First-principles data

CCSD(T)//ωB97X-D3(BJ) run on gaseous MnI3, name: manganese triiodide (remark: not checked against measurements; lacks the spin-orbit correction) finished: vertical ionization energy = 9.20 eV
r2SCAN+rVV10 on r2SCAN geometries run on Cu (space group No. 225), (111) cleavage through a layer of interstitial N, 4.52 N per nm² or 1 per 4 primitive cells of the plane, neutral cell, cut between atomic planes 2.06 Å apart (remark: not checked against measurements) finished: W_sep(with N) − W_sep(pure) per N atom for rigid cleavage = -0.26 eV, rigid-block cohesive strength estimated at the separation of maximum traction in r2SCAN = 23.6 GPa, relative change in cohesive strength vs. the pure crystal (estimated at the r2SCAN peak-stress separation) = -1.7 %
HSE06 on r2SCAN geometries run on a-InGaO (In:Ga = 3:1), O atom (bonded to 2 In and 1 Ga; 3.11 Å from the defect) at an O vacancy (charge +2; the missing O was bonded to 2 In and 1 Ga; nearest metals In at 2.4 Å, In at 2.5 Å, Ga at 3.0 Å, In at 3.2 Å and Ga at 3.4 Å) (remark: such values missed their lab check; a learned potential made the glass) finished: oxygen-17 quadrupolar coupling C_Q = 4.31 MHz
RPBE on r2SCAN geometries run on Si2 W1 (space group No. 139), Au diffusing by the vacancy mechanism, on W's site, paired with a vacancy of W (remark: the same calculation in r2SCAN missed its lab check; may not be converged with the cell's size; an upper bound) finished: activation energy of diffusion at a fixed vacancy concentration = 5.99 eV
ωB97M-V//ωB97X-D3(BJ) run on gaseous Ru(cod)(CO)3, name: tricarbonyl(1,5-cyclooctadiene)ruthenium (remark: not checked against measurements) finished: vertical ionization energy = 7.52 eV, adiabatic ionization potential = 6.60 eV, adiabatic electron affinity (rearranged anion) = 0.30 eV, vertical photodetachment energy of the anion in its rearranged form = 1.54 eV
transition-state theory on ωB97M-V//r2SCAN+rVV10 run on SiO2(101) (α-cristobalite) with a surface hydroxyl density of 4.9 nm⁻² in the form of single silanols, etch step (*CH2)2(*O)SiF + CH3F(g) → (*CH2)(*O)SiF2 + *CH2(CH3) (CH3F breaking the Si-C back bond; CH2 in place of two of the site's O neighbours), 1.63 nm² cell (remark: r2SCAN+rVV10 missed its lab check on barriers) finished: base-10 logarithm of the forward rate per unoccupied site in s⁻¹, from the gas at 1 Torr, 25 °C = -52.0, base-10 logarithm of the forward rate per unoccupied site in s⁻¹, from the gas at 1 Torr, 250 °C = -28.9, base-10 logarithm of the forward rate per unoccupied site in s⁻¹, from the gas at 1 Torr, 600 °C = -16.3, lg(k/s⁻¹) at 25 °C, reactant already adsorbed = -48.6, lg(k/s⁻¹) at 250 °C, reactant already adsorbed = -22.9, lg(k/s⁻¹) at 600 °C, reactant already adsorbed = -9.1
r²SCAN run on amorphous In-Ga-Zn oxide (In:Ga:Zn = 1:3:6), O atom (bonded to 1 In, 1 Ga and 2 Zn at 1.85 to 2.35 Å), defect-free, quenched sample 1 (remark: such values missed their lab check; a learned potential made the glass) finished: oxygen-17 quadrupolar coupling C_Q = -2.78 MHz, asymmetry parameter of the nuclear quadrupole interaction = 0.88
rev-vdW-DF2//r2SCAN+rVV10 run on otherwise clean Si(001)-2×1 with one P atom substituted at the nearest equivalent top-layer site that is not bonded to the site, reaction H* + H* → H2(g) (recombinative desorption) at neighbouring atoms of two dimers in one row (Si-H and Si-H), 2.36 nm² cell (remark: not checked against measurements; a bare dimer is flat rather than buckled in some state) finished: energy of reaction to the separated products = 1.60 eV, reaction energy to the adsorbed products, before desorption = 1.96 eV
detailed balance with unit sticking on r2SCAN+rVV10//rev-vdW-DF2 run on CH3CH2CH3 adsorbed on Rh(211) (remark: the same calculation in rev-vdW-DF2 missed its lab check on binding energies; the slab's lower magnetic state isn't used) finished: log10 k_des (s⁻¹) at 200 °C = 7.9, log10 k_des (s⁻¹) at 300 °C = 9.2, log10 k_des (s⁻¹) at 400 °C = 10.1
ωB97M-V//ωB97X-D3(BJ) run on gas-phase dissociation nOctSH⁻ (in loosely held pieces) → CH3CH2CH2CH2CH2CH2CH2CH2S + H⁻, parent molecule: 1-octanethiol (remark: not checked against measurements; the ion is at best metastable) finished: 0 K dissociation energy = 2.40 eV
RPBE//r2SCAN+rVV10 run on clean (001) surface of silicon with 2×1 periodicity, reaction SiH3Cl(g) → SiH2Cl* + H* (dissociative adsorption) at neighbouring atoms of two dimers in one row (bare Si and bare Si), 2.36 nm² cell (remark: r2SCAN+rVV10 missed its lab check on barriers; the path was followed in a higher electronic state) finished: forward reaction barrier from the adsorbed state = 0.46 eV, apparent barrier referenced to separated reactants = 0.45 eV, backward reaction barrier = 1.78 eV
r2SCAN+rVV10 with PBEsol's Born charges and ε∞ run on TiO2/GeO2 superlattice (rutile phase, (110) stacking), 2 and 1 cation planes in turn, stress-free, space group Cmmm, the ideal rutile cell's axes a ≤ b, single domain at 0 K and fixed strain (remark: this method missed its lab check; undoped rutile TiO2 comes out much too soft) finished: lowest principal value of the static dielectric constant κ = 37.8, intermediate principal static dielectric constant = 73.8, largest principal static dielectric constant = 174
r²SCAN run on InGaZnO4 quenched into the amorphous state at 270 K ps⁻¹, Zn atom (bonded to 3 O; 3.97 Å from the defect) at an O vacancy holding one H (charge +1; as H on metal; the missing O was bonded to 1 In and 2 Zn; nearest metals Zn at 1.8 Å, In at 2.2 Å, Zn at 2.3 Å, In at 2.8 Å and Ga at 3.1 Å) (remark: such values missed their lab check; a learned potential made the glass; includes a lasting rearrangement of the glass) finished: ⁶⁷Zn quadrupole coupling constant (C_Q) = 38.2 MHz, asymmetry parameter of the nuclear quadrupole interaction = 0.58
rev-vdW-DF2 run on AlH(CH2CHCH2)* → AlH* + CH2CHCH2* on Al/Ni-terminated NiAl(110) (remark: this method puts whole depositions too far uphill) finished: reaction energy for separately adsorbed reactants and products = 0.33 eV
PBE0-D3(BJ) run on gas-phase reaction Sc(tfac)3 → Sc(tfac)2 + tfac, tfac: trifluoroacetylacetonato (remark: not checked against measurements; the functionals disagree widely) finished: DH_298 (bond dissociation enthalpy) = 428.0 kJ mol⁻¹, molar reaction entropy Δ_rS_m at 298 K and 1 bar = 204 J/(mol K)
r2SCAN+rVV10 run on EtOH adsorbed on bare NiSi(010), in the setting Pnma, whose b is the shortest axis, coverage 0.89 per nm², intact (remark: the thin slab distorts; the surface is metastable, as it has a lower form) finished: deformation energy of the surface = 0.06 eV, deformation energy of the adsorbate = 0.15 eV, interaction term of the adsorption energy, with adsorbate and surface in their deformed geometries = -1.41 eV, nonlocal correlation contribution to the adsorption energy (dispersion) = -0.28 eV
HSE06+rVV10 on r2SCAN+rVV10 geometries run on V single atom on defective free-standing 1H-MoS2 monolayer with one missing Mo atom (remark: not checked against measurements; a trap on the path costs more to leave; leaving the opening costs more; this method shows no barrier at that structure) finished: through-plane migration barrier across the sheet from the landing site = -0.13 eV
BEEF-vdW on rescaled rev-vdW-DF2 geometries run on one Mo atom filling a single Sc vacancy 4.9 Å beneath the Al/Sc-terminated (111) facet of Al3Sc (remark: the same calculation in rev-vdW-DF2 missed its lab check on pure metals) finished: substitution energy E_sub (Mo on the Sc site, elemental solid reference states) = 1.30 eV
rev-vdW-DF2//r2SCAN+rVV10 run on a-HfO2 with an OH site density of 6.7 sites/nm², reaction [C2H5O]* + HfCl4 → Cl* + [C2H5O]HfCl3 at a full inhibitor layer of ethanol (bound by EtOH + OH* → C2H5O* + H2O; 5.9 per nm²), 1.19 nm² cell (remark: not checked against measurements; one patch of a glass that a learned potential made) finished: reaction energy from the separated reactants to the separated products = -0.32 eV
rev-vdW-DF2 run on Si-terminated tetragonal MoSi2(112) with one Mo atom 3.1 Å below the surface replaced by Rh finished: height h of Rh above the top atoms of the bare surface = -3.16 Å, off-site displacement of Rh = 0.09 Å, nearest-neighbor Rh–Si distance = 2.55 Å, net charge on rhodium (Bader partitioning) = -0.78 e, maximum host-atom displacement = 0.23 Å
r2SCAN+rVV10 run on oxygen-deficient ferroelectric o-phase HfO2 (Pca2_1), uncompensated, O-site vacancy fraction 3.12%, (111) film at -2% biaxial strain, Hf32O62 cell, uniform polarization reversal with oxygen crossing the cation planes, through Pbcm (remark: not checked against measurements) finished: transition-state energy for polarization switching, relative to the initial polar state = 130.8 meV per formula unit, E_reversed − E_initial (dopants fixed in place) = 0.0 meV per formula unit, switched charge density along c divided by two (Ps) = 64.6 μC/cm², Ps (⊥ film plane) = 38.6 μC/cm²
rev-vdW-DF2 run on C in-diffusion saddle point at the (110)-oriented W surface, 1.8 C atoms/nm², between its most stable site on the surface and that up to 2.15 Å deep finished: height h of C above the top atoms of the bare surface = -0.34 Å, nearest-neighbor C–W distance = 1.99 Å, net charge on carbon (Bader partitioning) = -1.33 e
B2GP-PLYP-D3(BJ)//ωB97X-D3(BJ) run on gas-phase dissociative ionization e⁻ + ZnMeI → ZnI⁺ + CH3 + 2 e⁻ (remark: not checked against measurements) finished: 0 K thermochemical limit for the reaction = 11.26 eV
HSE run on O interstitial in amorphous In-Ga-Zn-O (In:Ga:Zn = 2:3:1), at a site where it rests at charge 0 as a peroxide ion, with O bonded to Ga at 1.95 Å, In at 2.11 Å, and O bonded to Ga at 2.09 Å, In at 2.17 Å, In at 2.27 Å, Fermi level at the conduction band minimum, against ½O2 (remark: a learned potential made the glass; not checked against measurements, and a related check on crystals missed; a single hole may be bound too weakly; one site in one model; a lower form of another sort isn't counted) finished: formation energy in charge state -1 = 0.36 eV